rev-vdW-DF2 with spin-orbit coupling gives a 6-layer stack of BN in Ab Bc Ca Ab Bc Ca stacking (sites lettered from the bottom, anions in capitals) (remark: not checked against measurements) a share of the conduction band minimum on layer 5 from the bottom of 39 % and a share of the conduction band minimum on layer 6 from the bottom of 32 %. rev-vdW-DF2 with spin-orbit coupling gives the AbA BcB AbA BcB AbA BcB polytype of 6-layer WSe2 (sites lettered from the bottom, anions in capitals) (remark: not checked against measurements) a share of the conduction band minimum on layer 5 from the bottom of 21 % and a share of the conduction band minimum on layer 6 from the bottom of 6 %. r2SCAN+rVV10 predicts that a 6-layer stack of H-MoTe2 in AbA BcB CaC AbA BcB CaC stacking (sites lettered from the bottom, anions in capitals) (remark: not checked against measurements) has a share of the conduction band minimum on layer 5 from the bottom of 1 % and a share of the conduction band minimum on layer 6 from the bottom of 0.00 %.